Relaxed structures from a DFT study of SiH2Cl adsorbed on Ni/Si-terminated NiSi(111) precovered with 7.8 Ni per nm²

They can include metastable forms and reference structures, such as a clean host or a free molecule. Learned potentials proposed many of the starting structures, and made any amorphous part.

A slab (ClH2Ni51Si49), relaxed in rev-vdW-DF2 with the first 51 atoms held:
103
Lattice="12.2077 0 0 -3.6401 9.4845 0 0 0 25" pbc="T T F"
Si 10.925 0.632 6
Si 5.643 3.794 6
Si 0.36 6.955 6
Ni 10.224 2.833 6.214
Ni 4.942 5.995 6.214
Ni -0.341 9.156 6.214
Si 5.426 0.475 6.349
Si 0.144 3.637 6.349
Si 7.069 6.798 6.349
Si 1.746 1.488 6.425
Si 8.671 4.65 6.425
Si 3.389 7.811 6.425
Ni 3.874 2.291 6.56
Ni -1.409 5.453 6.56
Ni 5.516 8.614 6.56
Si 8.455 1.331 6.774
Si 3.172 4.492 6.774
Si -2.11 7.654 6.774
Ni 6.365 2.25 7.511
Ni 1.083 5.412 7.511
Ni 8.008 8.573 7.511
Ni -0.119 1.743 7.78
Ni 6.806 4.905 7.78
Ni 1.523 8.066 7.78
Si 9.998 2.662 8.517
Si 4.716 5.824 8.517
Si -0.567 8.985 8.517
Ni 2.372 1.702 8.731
Ni 9.297 4.863 8.731
Ni 4.015 8.025 8.731
Si 6.102 0.357 8.942
Si 4.499 2.505 8.866
Si 0.82 3.518 8.942
Si -0.783 5.667 8.866
Si 7.745 6.68 8.942
Si 6.142 8.828 8.866
Ni 8.229 1.16 9.077
Ni 2.947 4.321 9.077
Ni -2.336 7.483 9.077
Si 0.603 0.2 9.291
Si 7.528 3.361 9.291
Si 2.246 6.522 9.291
Ni 10.721 1.119 10.028
Ni 5.438 4.28 10.028
Ni 0.156 7.441 10.028
Ni 4.236 0.612 10.296
Ni -1.046 3.773 10.296
Ni 5.879 6.934 10.296
Si 2.147 1.531 11.033
Si 9.072 4.692 11.033
Si 3.789 7.854 11.033
Ni 6.741 0.584 11.211
Ni 8.374 6.9 11.247
Ni 1.428 3.744 11.253
Si 8.873 1.359 11.447
Si 5.212 2.393 11.397
Si 3.571 4.537 11.421
Si -0.09 5.558 11.401
Si -1.699 7.708 11.446
Si 6.86 8.706 11.446
Ni 0.415 0.042 11.646
Ni 7.342 3.203 11.618
Ni 2.049 6.37 11.625
Si -0.373 2.223 11.798
Si 6.589 5.396 11.79
Si 1.296 8.567 11.772
Ni 9.757 3.131 12.589
Ni 4.5 6.279 12.56
Ni 3.34 2.588 12.693
Ni -1.93 5.73 12.736
Ni -0.808 9.465 12.669
Ni 4.991 8.871 12.754
Si 6.51 0.286 13.48
Si 1.138 3.396 13.525
Si 8.077 6.632 13.547
Ni 5.823 2.483 13.615
Ni 0.522 5.606 13.62
Ni 7.416 8.826 13.719
Ni -0.542 1.877 14.004
Si 4.348 4.156 14.042
Ni 6.431 5.052 13.992
Si 2.621 6.395 14.037
Si -0.93 7.353 13.998
Ni 1.193 8.177 13.988
Si 9.532 1.028 14.087
Si 7.88 3.264 14.106
Si 0.931 0.129 14.211
Si 4.182 1.119 14.296
Si -1.124 4.184 14.392
Si 5.771 7.364 14.423
Ni 2.126 1.909 14.818
Ni 9.019 5.078 14.814
Ni 3.64 8.218 14.867
Ni 2.397 4.394 15.068
Ni -2.826 7.567 15.103
Ni 7.592 1.287 15.215
Ni 9.655 2.789 15.408
Ni 4.375 5.912 15.366
Ni -0.692 9.111 15.406
Si 1.294 8.354 16.235
H -0.146 9.037 16.908
Cl 6.469 0.305 17.035
H 1.463 7.268 17.244

A slab (ClH2Ni51Si49), relaxed in rev-vdW-DF2 with the first 51 atoms held:
103
Lattice="12.2077 0 0 -3.6401 9.4845 0 0 0 25" pbc="T T F"
Si 10.925 0.632 6
Si 5.643 3.794 6
Si 0.36 6.955 6
Ni 10.224 2.833 6.214
Ni 4.942 5.995 6.214
Ni -0.341 9.156 6.214
Si 5.426 0.475 6.349
Si 0.144 3.637 6.349
Si 7.069 6.798 6.349
Si 1.746 1.488 6.425
Si 8.671 4.65 6.425
Si 3.389 7.811 6.425
Ni 3.874 2.291 6.56
Ni -1.409 5.453 6.56
Ni 5.516 8.614 6.56
Si 8.455 1.331 6.774
Si 3.172 4.492 6.774
Si -2.11 7.654 6.774
Ni 6.365 2.25 7.511
Ni 1.083 5.412 7.511
Ni 8.008 8.573 7.511
Ni -0.119 1.743 7.78
Ni 6.806 4.905 7.78
Ni 1.523 8.066 7.78
Si 9.998 2.662 8.517
Si 4.716 5.824 8.517
Si -0.567 8.985 8.517
Ni 2.372 1.702 8.731
Ni 9.297 4.863 8.731
Ni 4.015 8.025 8.731
Si 6.102 0.357 8.942
Si 4.499 2.505 8.866
Si 0.82 3.518 8.942
Si -0.783 5.667 8.866
Si 7.745 6.68 8.942
Si 6.142 8.828 8.866
Ni 8.229 1.16 9.077
Ni 2.947 4.321 9.077
Ni -2.336 7.483 9.077
Si 0.603 0.2 9.291
Si 7.528 3.361 9.291
Si 2.246 6.522 9.291
Ni 10.721 1.119 10.028
Ni 5.438 4.28 10.028
Ni 0.156 7.441 10.028
Ni 4.236 0.612 10.296
Ni -1.046 3.773 10.296
Ni 5.879 6.934 10.296
Si 2.147 1.531 11.033
Si 9.072 4.692 11.033
Si 3.789 7.854 11.033
Ni 1.445 3.732 11.244
Ni 8.381 6.913 11.213
Ni 6.728 0.575 11.252
Si 5.204 2.384 11.412
Si 3.58 4.521 11.442
Si -0.051 5.55 11.42
Si 6.861 8.72 11.396
Si 8.877 1.391 11.456
Si -1.688 7.68 11.45
Ni 0.42 0.043 11.623
Ni 7.332 3.19 11.608
Ni 2.067 6.362 11.644
Si -0.37 2.229 11.796
Si 6.595 5.397 11.752
Si 1.269 8.547 11.8
Ni 9.744 3.162 12.641
Ni 4.48 6.285 12.61
Ni -0.814 9.447 12.601
Ni 3.358 2.548 12.731
Ni -1.902 5.706 12.707
Ni 5.008 8.904 12.704
Si 6.428 0.229 13.524
Si 1.181 3.43 13.53
Si 8.162 6.592 13.48
Ni 7.467 8.79 13.626
Ni 5.787 2.445 13.653
Ni 0.527 5.636 13.697
Ni 6.449 5.019 13.914
Ni -0.496 1.869 13.995
Si 4.339 4.183 14.009
Ni 1.116 8.172 14.001
Si 0.948 0.076 14.133
Si 9.629 0.964 14.121
Si 7.852 3.22 14.083
Si -1.022 7.281 14.131
Si 2.613 6.426 14.181
Si 5.845 7.358 14.253
Si 4.164 0.989 14.402
Si -1.072 4.16 14.413
Ni 2.108 1.894 14.816
Ni 9.037 5.011 14.758
Ni 3.802 8.203 14.792
Ni 7.659 1.215 15.091
Ni 2.443 4.395 15.111
Ni 9.213 7.535 15.256
Ni 9.656 2.768 15.383
Ni 4.579 5.925 15.433
Ni -0.913 9.074 15.397
Si 8.384 5.846 16.682
H 8.49 7.481 16.755
Cl 6.18 5.617 17.119
H 8.809 5.515 18.073

A slab (ClH2Ni51Si49), relaxed in rev-vdW-DF2 with the first 51 atoms held:
103
Lattice="12.2077 0 0 -3.6401 9.4845 0 0 0 25" pbc="T T F"
Si 10.925 0.632 6
Si 5.643 3.794 6
Si 0.36 6.955 6
Ni 10.224 2.833 6.214
Ni 4.942 5.995 6.214
Ni -0.341 9.156 6.214
Si 5.426 0.475 6.349
Si 0.144 3.637 6.349
Si 7.069 6.798 6.349
Si 1.746 1.488 6.425
Si 8.671 4.65 6.425
Si 3.389 7.811 6.425
Ni 3.874 2.291 6.56
Ni -1.409 5.453 6.56
Ni 5.516 8.614 6.56
Si 8.455 1.331 6.774
Si 3.172 4.492 6.774
Si -2.11 7.654 6.774
Ni 6.365 2.25 7.511
Ni 1.083 5.412 7.511
Ni 8.008 8.573 7.511
Ni -0.119 1.743 7.78
Ni 6.806 4.905 7.78
Ni 1.523 8.066 7.78
Si 9.998 2.662 8.517
Si 4.716 5.824 8.517
Si -0.567 8.985 8.517
Ni 2.372 1.702 8.731
Ni 9.297 4.863 8.731
Ni 4.015 8.025 8.731
Si 6.102 0.357 8.942
Si 4.499 2.505 8.866
Si 0.82 3.518 8.942
Si -0.783 5.667 8.866
Si 7.745 6.68 8.942
Si 6.142 8.828 8.866
Ni 8.229 1.16 9.077
Ni 2.947 4.321 9.077
Ni -2.336 7.483 9.077
Si 0.603 0.2 9.291
Si 7.528 3.361 9.291
Si 2.246 6.522 9.291
Ni 10.721 1.119 10.028
Ni 5.438 4.28 10.028
Ni 0.156 7.441 10.028
Ni 4.236 0.612 10.296
Ni -1.046 3.773 10.296
Ni 5.879 6.934 10.296
Si 2.147 1.531 11.033
Si 9.072 4.692 11.033
Si 3.789 7.854 11.033
Ni 6.721 0.574 11.244
Ni 1.458 3.743 11.226
Ni 8.367 6.896 11.241
Si 8.853 1.388 11.412
Si 5.219 2.384 11.418
Si -0.066 5.549 11.418
Si -1.705 7.688 11.441
Si 6.848 8.707 11.424
Si 3.595 4.529 11.454
Ni 0.405 0.045 11.625
Ni 7.331 3.209 11.613
Ni 2.058 6.358 11.623
Si -0.333 2.241 11.779
Si 6.562 5.396 11.794
Si 1.283 8.551 11.797
Ni 9.783 3.152 12.605
Ni 4.472 6.305 12.604
Ni -0.812 9.455 12.581
Ni 3.379 2.547 12.726
Ni -1.917 5.721 12.719
Ni 4.984 8.893 12.74
Si 6.454 0.241 13.542
Si 1.19 3.46 13.499
Si 8.079 6.608 13.524
Ni 5.825 2.451 13.669
Ni 0.528 5.664 13.67
Ni 7.429 8.818 13.67
Si 9.633 1.092 13.873
Ni -0.475 1.925 13.983
Ni 6.402 5.065 13.997
Ni 1.099 8.227 13.999
Si 0.94 0.148 14.089
Si 7.865 3.322 14.07
Si 4.326 4.14 14.073
Si 2.593 6.513 14.107
Si -0.988 7.328 14.057
Si 4.174 1.018 14.397
Si -1.066 4.225 14.447
Si 5.795 7.371 14.408
Ni 2.118 1.941 14.813
Ni 9.062 5.107 14.812
Ni 3.754 8.281 14.942
Ni 7.751 1.242 15.141
Ni 2.381 4.456 15.094
Ni -2.917 7.61 15.114
Ni 9.676 2.774 15.327
Ni 4.372 5.936 15.356
Ni -0.927 9.112 15.371
H 7.658 0.012 16.196
Si 9.019 1.417 16.975
Cl 6.762 9.468 17.593
H 8.351 1.808 18.257

A slab (ClH2Ni51Si49), relaxed in rev-vdW-DF2 with the first 51 atoms held:
103
Lattice="12.2077 0 0 -3.6401 9.4845 0 0 0 25" pbc="T T F"
Si 10.925 0.632 6
Si 5.643 3.794 6
Si 0.36 6.955 6
Ni 10.224 2.833 6.214
Ni 4.942 5.995 6.214
Ni -0.341 9.156 6.214
Si 5.426 0.475 6.349
Si 0.144 3.637 6.349
Si 7.069 6.798 6.349
Si 1.746 1.488 6.425
Si 8.671 4.65 6.425
Si 3.389 7.811 6.425
Ni 3.874 2.291 6.56
Ni -1.409 5.453 6.56
Ni 5.516 8.614 6.56
Si 8.455 1.331 6.774
Si 3.172 4.492 6.774
Si -2.11 7.654 6.774
Ni 6.365 2.25 7.511
Ni 1.083 5.412 7.511
Ni 8.008 8.573 7.511
Ni -0.119 1.743 7.78
Ni 6.806 4.905 7.78
Ni 1.523 8.066 7.78
Si 9.998 2.662 8.517
Si 4.716 5.824 8.517
Si -0.567 8.985 8.517
Ni 2.372 1.702 8.731
Ni 9.297 4.863 8.731
Ni 4.015 8.025 8.731
Si 6.102 0.357 8.942
Si 4.499 2.505 8.866
Si 0.82 3.518 8.942
Si -0.783 5.667 8.866
Si 7.745 6.68 8.942
Si 6.142 8.828 8.866
Ni 8.229 1.16 9.077
Ni 2.947 4.321 9.077
Ni -2.336 7.483 9.077
Si 0.603 0.2 9.291
Si 7.528 3.361 9.291
Si 2.246 6.522 9.291
Ni 10.721 1.119 10.028
Ni 5.438 4.28 10.028
Ni 0.156 7.441 10.028
Ni 4.236 0.612 10.296
Ni -1.046 3.773 10.296
Ni 5.879 6.934 10.296
Si 2.147 1.531 11.033
Si 9.072 4.692 11.033
Si 3.789 7.854 11.033
Ni 6.74 0.58 11.229
Ni 1.445 3.734 11.236
Ni 8.364 6.897 11.245
Si 5.218 2.388 11.418
Si 3.578 4.528 11.44
Si -0.074 5.544 11.426
Si -1.714 7.712 11.408
Si 6.861 8.708 11.415
Si 8.878 1.37 11.455
Ni 0.404 0.051 11.614
Ni 7.342 3.197 11.624
Ni 2.046 6.368 11.629
Si -0.363 2.235 11.791
Si 6.564 5.39 11.797
Si 1.305 8.564 11.786
Ni 9.755 3.146 12.609
Ni 4.47 6.293 12.583
Ni -0.786 9.473 12.601
Ni 3.368 2.559 12.718
Ni -1.937 5.729 12.734
Ni 5.021 8.87 12.727
Si 6.472 0.295 13.503
Si 1.156 3.448 13.517
Si 8.097 6.559 13.54
Ni 5.812 2.499 13.671
Ni 0.498 5.663 13.681
Ni 7.465 8.772 13.664
Si -0.945 7.423 13.867
Ni -0.521 1.904 13.991
Ni 6.384 5.065 14
Ni 1.164 8.246 13.994
Si 0.938 0.161 14.076
Si 9.61 0.978 14.072
Si 7.878 3.35 14.113
Si 4.3 4.165 14.055
Si 2.582 6.469 14.094
Si 4.216 1.056 14.447
Si -1.118 4.205 14.409
Si 5.818 7.34 14.4
Ni 2.139 1.938 14.803
Ni 3.763 8.262 14.817
Ni 9.055 5.12 14.936
Ni 7.667 1.292 15.095
Ni 2.37 4.439 15.105
Ni -2.849 7.59 15.132
Ni -0.887 9.081 15.337
Ni 9.659 2.774 15.356
Ni 4.357 5.947 15.37
H 9.355 6.336 16.184
Si -1.449 7.546 16.882
H -0.54 6.407 17.213
Cl -2.214 8.173 18.708

A slab (ClH2Ni51Si49), relaxed in rev-vdW-DF2 with the first 51 atoms held:
103
Lattice="12.2077 0 0 -3.6401 9.4845 0 0 0 25" pbc="T T F"
Si 10.925 0.632 6
Si 5.643 3.794 6
Si 0.36 6.955 6
Ni 10.224 2.833 6.214
Ni 4.942 5.995 6.214
Ni -0.341 9.156 6.214
Si 5.426 0.475 6.349
Si 0.144 3.637 6.349
Si 7.069 6.798 6.349
Si 1.746 1.488 6.425
Si 8.671 4.65 6.425
Si 3.389 7.811 6.425
Ni 3.874 2.291 6.56
Ni -1.409 5.453 6.56
Ni 5.516 8.614 6.56
Si 8.455 1.331 6.774
Si 3.172 4.492 6.774
Si -2.11 7.654 6.774
Ni 6.365 2.25 7.511
Ni 1.083 5.412 7.511
Ni 8.008 8.573 7.511
Ni -0.119 1.743 7.78
Ni 6.806 4.905 7.78
Ni 1.523 8.066 7.78
Si 9.998 2.662 8.517
Si 4.716 5.824 8.517
Si -0.567 8.985 8.517
Ni 2.372 1.702 8.731
Ni 9.297 4.863 8.731
Ni 4.015 8.025 8.731
Si 6.102 0.357 8.942
Si 4.499 2.505 8.866
Si 0.82 3.518 8.942
Si -0.783 5.667 8.866
Si 7.745 6.68 8.942
Si 6.142 8.828 8.866
Ni 8.229 1.16 9.077
Ni 2.947 4.321 9.077
Ni -2.336 7.483 9.077
Si 0.603 0.2 9.291
Si 7.528 3.361 9.291
Si 2.246 6.522 9.291
Ni 10.721 1.119 10.028
Ni 5.438 4.28 10.028
Ni 0.156 7.441 10.028
Ni 4.236 0.612 10.296
Ni -1.046 3.773 10.296
Ni 5.879 6.934 10.296
Si 2.147 1.531 11.033
Si 9.072 4.692 11.033
Si 3.789 7.854 11.033
Ni 8.38 6.899 11.221
Ni 6.725 0.588 11.26
Ni 1.425 3.729 11.278
Si 5.176 2.393 11.37
Si 3.564 4.546 11.434
Si -0.073 5.548 11.444
Si -1.695 7.69 11.433
Si 6.867 8.717 11.42
Si 8.878 1.348 11.467
Ni 0.412 0.038 11.643
Ni 7.327 3.186 11.581
Ni 2.06 6.368 11.646
Si -0.378 2.228 11.811
Si 6.577 5.389 11.773
Si 1.304 8.557 11.797
Ni 9.754 3.161 12.539
Ni -0.771 9.45 12.572
Ni 3.334 2.555 12.726
Ni 4.481 6.29 12.662
Ni 5.01 8.867 12.686
Ni -1.928 5.747 12.763
Si 8.104 6.583 13.495
Si 6.519 0.291 13.552
Ni 5.774 2.458 13.551
Si 1.102 3.386 13.577
Ni 0.535 5.62 13.699
Ni 7.44 8.796 13.687
Si 7.883 3.185 13.932
Si 4.322 4.21 13.927
Ni -0.618 1.828 13.989
Ni 6.46 5.002 14.003
Si -0.896 7.362 14.011
Ni 1.2 8.228 14.014
Si 0.957 0.154 14.08
Si 2.613 6.47 14.257
Si 4.193 1.029 14.388
Si -1.182 4.167 14.383
Si 5.83 7.368 14.386
Si 9.398 0.557 14.6
Ni 8.914 4.993 14.819
Ni 2.14 1.917 14.865
Ni 3.839 8.307 14.877
Ni -2.837 7.575 15.037
Ni 2.44 4.383 15.075
Ni 9.61 2.651 15.244
Ni 7.384 1.428 15.314
Ni 4.541 5.859 15.445
Ni -0.893 9.107 15.359
Si 6.482 4.902 16.265
H 4.989 5.361 16.917
Cl 6.519 2.86 17.091
H 7.366 5.603 17.251
